DFT results

Crystal & Symmetry & System & measured & Functional & Result \\
\hline
AuPtTi$_{6}$ & Pm$\bar{3}$ & - & - & r2SCAN meta-GGA & bulk modulus 153 GPa \\
CrSi & P2$_{1}$3 & - & formation enthalpy -12.7 kcal/mol (298 K) & r2SCAN meta-GGA & formation energy from the elements -0.17 eV per atom \\
SnFe$_{3}$Ge$_{2}$ & P6/mmm & - & - & r2SCAN meta-GGA & bulk modulus 116 GPa \\
KSrCl3 & R-3 & - & - & r2SCAN+rVV10 & magnetic moment 0.00 Bohr magnetons per atom \\
CrVO4-type InPO$_{4}$ & - & - & - & r2SCAN meta-GGA & magnetic moment 0.00 Bohr magnetons per atom \\
CsSbSe$_{2}$ & P2$_{1}$/c & - & - & diffusion Monte Carlo on cohesion (with LDA's fixed nodes) & cohesive energy E$_{coh}$ from diffusion quantum Monte Carlo 2.95 eV per atom \\
ordered CuGaTe$_{1.5}$S$_{0.5}$ & C2 & - & - & r2SCAN+rVV10 & elastic shear modulus 30 GPa; Young's modulus E 79 GPa \\
GaV2MoO6 & R3 & - & - & r2SCAN meta-GGA & site magnetic moment (max.) 1.54 μB; magnetization 0.00 T \\
TiAsTe & Immm & - & - & r2SCAN+rVV10 & bulk modulus 92 GPa \\
spinel Fe$_{2}$CoO$_{4}$ & Fd$\bar{3}$m & - & formation enthalpy -1089 kJ/mol (298 K) & r2SCAN+U & formation energy from the elements -1.59 eV per atom \\
NiFe$_{2}$B & Pnma & - & - & r2SCAN meta-GGA & elastic shear modulus 89 GPa; Young's modulus E 233 GPa \\
SiPN$_{3}$ & Pmn2$_{1}$ & - & - & r2SCAN+rVV10 & mass density 3.04 g/cm3; decomposition energy ΔE$_{d}$ (compound minus competing phases) 57 meV per atom; cohesive energy (E$_{coh}$) 5.37 eV per atom \\
Cu$_{6}$Ca$_{5}$O$_{12}$ & P2/c & (120) facet & - & r2SCAN meta-GGA & electron work function 4.24 eV \\
Ca$_{2}$PH & R$\bar{3}$m & - & - & diffusion Monte Carlo on cohesion (with LDA's fixed nodes, against r2SCAN) & DMC correction to E$_{coh}$ -0.22 eV per atom \\
cubic perovskite SnCsCl$_{3}$ & - & - & - & AFQMC on the volume (against r2SCAN+rVV10) & relative AFQMC correction to the equilibrium volume 0.7 % \\
kesterite SnZnAg$_{2}$Te$_{4}$ & - & - & - & HSE06 hybrid DFT & computed E$_{g}$ 0.90 eV \\